First-principles data

Compound, Symmetry, Case, Functional, Remark, Result
ordered Hf₀.₅Zr₀.₅O₂, Pc, "oxygen divacancy (V_{O}–V_{O}), on the O site with 2 Hf + 2 Zr neighbours at a mean 2.19 Å and the O site with 2 Hf + 2 Zr neighbours at a mean 2.19 Å, net spin 0 μB at charge 0 and 1 μB at charge -1, in a metastable form at charge 0", HISS, one charge is never the lowest (negative U); such values missed their lab check, "Franck–Condon energy EFC in final charge state 0, from the ground-state geometry of initial charge state -1 0.77 eV; mean number of phonons emitted (Huang–Rhys factor) on relaxing in charge state 0 from the charge -1 geometry 18; effective vibrational energy ħΩ of the charge 0 state along the 0/-1 configuration coordinate 32 meV; Franck–Condon energy EFC in final charge state -1, from the ground-state geometry of initial charge state 0 0.73 eV; mean number of phonons emitted (Huang–Rhys factor) on relaxing in charge state -1 from the charge 0 geometry 18; effective vibrational energy ħΩ of the charge -1 state along the 0/-1 configuration coordinate 31 meV"
monoclinic HfO2, P21/c, "Sc on Hf's site next to interstitial Cu, net spin 0 μB at charge +2 and 1 μB at charge +1", DD-r2SCAN, such values missed their lab check, "Franck–Condon energy EFC in final charge state +2, from the ground-state geometry of initial charge state +1 1.06 eV; mean number of phonons emitted (Huang–Rhys factor) on relaxing in charge state +2 from the charge +1 geometry 21; effective vibrational energy ħΩ of the charge +2 state along the +2/+1 configuration coordinate 44 meV; Franck–Condon energy EFC in final charge state +1, from the ground-state geometry of initial charge state +2 1.17 eV; mean number of phonons emitted (Huang–Rhys factor) on relaxing in charge state +1 from the charge +2 geometry 24; effective vibrational energy ħΩ of the charge +1 state along the +2/+1 configuration coordinate 43 meV"
elemental silicon, -, "interstitial Ru, net spin 1 μB at charge +1 and 2 μB at charge 0", r²SCAN, one charge would lose its carrier to a band; such values missed their lab check, "Franck–Condon energy EFC in final charge state +1, from the ground-state geometry of initial charge state 0 0.02 eV; mean number of phonons emitted (Huang–Rhys factor) on relaxing in charge state +1 from the charge 0 geometry 0.82; effective vibrational energy ħΩ of the charge +1 state along the +1/0 configuration coordinate 22 meV; Franck–Condon energy EFC in final charge state 0, from the ground-state geometry of initial charge state +1 0.02 eV; mean number of phonons emitted (Huang–Rhys factor) on relaxing in charge state 0 from the charge +1 geometry 0.82; effective vibrational energy ħΩ of the charge 0 state along the +1/0 configuration coordinate 22 meV"
indium gallium zinc oxide, P2/m, "Sn-Li pair (Sn_{In}–Li_{Zn}), with its cations ordered, on the In site with 6 O neighbours at a mean 2.19 Å, net spin 2 μB at charge +2 and 1 μB at charge +1", HSE06, the pair isn't bound at some charges; one charge would lose its carrier to a band; from an extrapolated curve; such values missed their lab check, "Franck–Condon energy EFC in final charge state +2, from the ground-state geometry of initial charge state +1 0.90 eV; mean number of phonons emitted (Huang–Rhys factor) on relaxing in charge state +2 from the charge +1 geometry 27"
anatase titanium(IV) oxide, -, "Ti vacancy, net spin 0 μB at charge -2 and 1 μB at charge -3, in a metastable form at charge -2", r²SCAN, one charge is never the lowest (negative U); from an extrapolated curve; such values missed their lab check, "Franck–Condon energy EFC in final charge state -2, from the ground-state geometry of initial charge state -3 1.39 eV; Franck–Condon energy EFC in final charge state -3, from the ground-state geometry of initial charge state -2 3.77 eV"
bixbyite diindium trioxide, Ia3̄, "vacancy-Ga pair (V_{In}–Ga_{In}), on the In site with 6 O neighbours at a mean 2.19 Å and the In site with 6 O neighbours at a mean 2.19 Å, net spin 0 μB at charge -1 and 1 μB at charge -2, in a metastable form at charge -1", HISS, a lower electronic state was found; one charge is never the lowest (negative U); from an extrapolated curve; such values missed their lab check, "Franck–Condon energy EFC in final charge state -2, from the ground-state geometry of initial charge state -1 4.35 eV"
monoclinic gallium sesquioxide, -, "Ga-site Be, on the Ga site with 4 O neighbours at a mean 1.84 Å, net spin 2 μB at charge +1 and 1 μB at charge 0", r²SCAN, the same atoms are lower as another defect; one charge would lose its carrier to a band; from an extrapolated curve; such values missed their lab check, "Franck–Condon energy EFC in final charge state +1, from the ground-state geometry of initial charge state 0 0.57 eV; mean number of phonons emitted (Huang–Rhys factor) on relaxing in charge state +1 from the charge 0 geometry 15"
aluminium nitride, -, "N interstitial, net spin 1 μB at charge 0 and 0 μB at charge -1", HISS, such values missed their lab check, "Franck–Condon energy EFC in final charge state 0, from the ground-state geometry of initial charge state -1 1.44 eV; mean number of phonons emitted (Huang–Rhys factor) on relaxing in charge state 0 from the charge -1 geometry 32; effective vibrational energy ħΩ of the charge 0 state along the 0/-1 configuration coordinate 41 meV; Franck–Condon energy EFC in final charge state -1, from the ground-state geometry of initial charge state 0 1.33 eV; mean number of phonons emitted (Huang–Rhys factor) on relaxing in charge state -1 from the charge 0 geometry 20; effective vibrational energy ħΩ of the charge -1 state along the 0/-1 configuration coordinate 64 meV"
sinoite (disilicon dinitride oxide), -, "Si-site P, net spin 0 μB at charge +1 and 1 μB at charge 0", r²SCAN, one charge is never the lowest (negative U); from an extrapolated curve; such values missed their lab check, "Franck–Condon energy EFC in final charge state 0, from the ground-state geometry of initial charge state +1 2.19 eV; mean number of phonons emitted (Huang–Rhys factor) on relaxing in charge state 0 from the charge +1 geometry 42"
indium monophosphide, -, "In-site Ru, net spin 1 μB at charge 0 and 2 μB at charge -1", r²SCAN, one charge would lose its carrier to a band; such values missed their lab check, "Franck–Condon energy EFC in final charge state 0, from the ground-state geometry of initial charge state -1 0.16 eV; mean number of phonons emitted (Huang–Rhys factor) on relaxing in charge state 0 from the charge -1 geometry 11; effective vibrational energy ħΩ of the charge 0 state along the 0/-1 configuration coordinate 13 meV; Franck–Condon energy EFC in final charge state -1, from the ground-state geometry of initial charge state 0 0.16 eV; mean number of phonons emitted (Huang–Rhys factor) on relaxing in charge state -1 from the charge 0 geometry 10; effective vibrational energy ħΩ of the charge -1 state along the 0/-1 configuration coordinate 13 meV"
4H-carborundum, -, "Si-site Fe, on the hexagonal site of Si, net spin 5 μB at charge -1 and 4 μB at charge -2", DD-r2SCAN, such values missed their lab check, "Franck–Condon energy EFC in final charge state -1, from the ground-state geometry of initial charge state -2 0.27 eV; mean number of phonons emitted (Huang–Rhys factor) on relaxing in charge state -1 from the charge -2 geometry 2.9; effective vibrational energy ħΩ of the charge -1 state along the -1/-2 configuration coordinate 83 meV; Franck–Condon energy EFC in final charge state -2, from the ground-state geometry of initial charge state -1 0.26 eV; mean number of phonons emitted (Huang–Rhys factor) on relaxing in charge state -2 from the charge -1 geometry 2.9; effective vibrational energy ħΩ of the charge -2 state along the -1/-2 configuration coordinate 82 meV"
cubic yttrium sesquioxide, -, "O-site N, net spin 1 μB at charge +2 and 0 μB at charge +1", r²SCAN, one charge is never the lowest (negative U); the spin is unsure; such values missed their lab check, "Franck–Condon energy EFC in final charge state +2, from the ground-state geometry of initial charge state +1 1.21 eV; mean number of phonons emitted (Huang–Rhys factor) on relaxing in charge state +2 from the charge +1 geometry 24; effective vibrational energy ħΩ of the charge +2 state along the +2/+1 configuration coordinate 46 meV; Franck–Condon energy EFC in final charge state +1, from the ground-state geometry of initial charge state +2 1.21 eV; mean number of phonons emitted (Huang–Rhys factor) on relaxing in charge state +1 from the charge +2 geometry 27; effective vibrational energy ħΩ of the charge +1 state along the +2/+1 configuration coordinate 40 meV"
diamond (carbon), -, "substitutional Y atom, net spin 1 μB at charge +2 and 0 μB at charge +1", r²SCAN, may be a broken-symmetry spin state; the spin is unsure; one charge would lose its carrier to a band; such values missed their lab check, "Franck–Condon energy EFC in final charge state +2, from the ground-state geometry of initial charge state +1 0.20 eV; mean number of phonons emitted (Huang–Rhys factor) on relaxing in charge state +2 from the charge +1 geometry 9.5; effective vibrational energy ħΩ of the charge +2 state along the +2/+1 configuration coordinate 21 meV; Franck–Condon energy EFC in final charge state +1, from the ground-state geometry of initial charge state +2 0.22 eV; mean number of phonons emitted (Huang–Rhys factor) on relaxing in charge state +1 from the charge +2 geometry 9.3; effective vibrational energy ħΩ of the charge +1 state along the +2/+1 configuration coordinate 24 meV"
sapphire (aluminum(III) oxide), -, "O-site C, net spin 0 μB at charge +2 and 1 μB at charge +1", r²SCAN, it has rearranged away from the named sites; a lower electronic state was found; one charge is never the lowest (negative U); such values missed their lab check, "Franck–Condon energy EFC in final charge state +2, from the ground-state geometry of initial charge state +1 1.96 eV; mean number of phonons emitted (Huang–Rhys factor) on relaxing in charge state +2 from the charge +1 geometry 29; effective vibrational energy ħΩ of the charge +2 state along the +2/+1 configuration coordinate 62 meV; Franck–Condon energy EFC in final charge state +1, from the ground-state geometry of initial charge state +2 4.29 eV; mean number of phonons emitted (Huang–Rhys factor) on relaxing in charge state +1 from the charge +2 geometry 77; effective vibrational energy ħΩ of the charge +1 state along the +2/+1 configuration coordinate 53 meV"
monoclinic zirconium(IV) oxide, -, "Zr-site Pt, net spin 1 μB at charge -1 and 0 μB at charge -2, in a metastable form at charge -1", DD-r2SCAN, one charge is never the lowest (negative U); such values missed their lab check, "Franck–Condon energy EFC in final charge state -1, from the ground-state geometry of initial charge state -2 1.04 eV; mean number of phonons emitted (Huang–Rhys factor) on relaxing in charge state -1 from the charge -2 geometry 32; effective vibrational energy ħΩ of the charge -1 state along the -1/-2 configuration coordinate 27 meV; Franck–Condon energy EFC in final charge state -2, from the ground-state geometry of initial charge state -1 1.09 eV; mean number of phonons emitted (Huang–Rhys factor) on relaxing in charge state -2 from the charge -1 geometry 32; effective vibrational energy ħΩ of the charge -2 state along the -1/-2 configuration coordinate 28 meV"
hexagonal lanthanum sesquioxide, -, "La-site C, net spin 1 μB at charge 0 and 0 μB at charge -1, in a metastable form at charge 0", DD-r2SCAN, it has rearranged away from the named sites; one charge is never the lowest (negative U); such values missed their lab check, "Franck–Condon energy EFC in final charge state 0, from the ground-state geometry of initial charge state -1 1.98 eV; Franck–Condon energy EFC in final charge state -1, from the ground-state geometry of initial charge state 0 1.98 eV"